GGA-PBEsol run on YNiHgSi2 (I-4m2) finished: average volume per atom = 16.9 Å³/atom
HSE run on LaHgSbO (No. 129), in the LaHgAsO lattice finished: min. optical phonon freq. at Γ (imag. as negative) = 51.04 cm^-1
GGA-PBEsol run on K₂ScRuO₆ (No. 225), in the K₂LaRuO₆ lattice finished: mean density of states in a window of roughly ±0.2 eV centred on E_F = 0.484 states/eV per atom
rVV10 run on SnSH₂ (No. 8), in the GeSH₂ lattice finished: calculated E_g (direct) = 2.419 eV
SevenNet-0 (machine-learned potential) run on Gd₃AlC (No. 221), (001) in-plane biaxial strain of -3.6% (remark: without LO-TO splitting) finished: top zone-centre optical mode = 514 cm^-1
r2SCAN-L run on HfAuAl (No. 194), in the NbAuAl lattice finished: calculated band-gap energy = 0.00 eV
HSE run on Ca₂BiIO₆ (No. 146) finished: calculated band-gap energy = 2.85 eV
HSE run on ZnSc₂SnN₄ (No. 82) (remark: without LO-TO splitting) finished: top zone-centre optical mode = 655 cm^-1